Computed values

* Ba<sub>3</sub>Se<sub>2</sub>O<sub>9</sub> in P6<sub>3</sub>/mmc, hexagonal: G₀W₀@r2SCAN (with r2SCAN's spin-orbit coupling added) calculated least direct gap by G0W0 with spin-orbit coupling 4.81 eV, calculated excess of the least direct gap over the band gap by G0W0 with spin-orbit coupling 0.00 eV